melt-quenched amorphous InGaZnO4 (quench rate 3 K/ps), O atom (bonded to 2 In, 1 Ga and 1 Zn; 3.92 Å from the defect) at interstitial H (charge +1; as a hydroxyl; nearest metals Ga at 2.3 Å, Zn at 2.4 Å, Zn at 2.5 Å, Ga at 2.6 Å and Zn at 3.2 Å) by HSE06 on r2SCAN geometries (remark: such values missed their lab check; a learned potential made the glass; the sign means little, as η is near 1) => C_Q (e²qQ/h) of ¹⁷O 2.55 MHz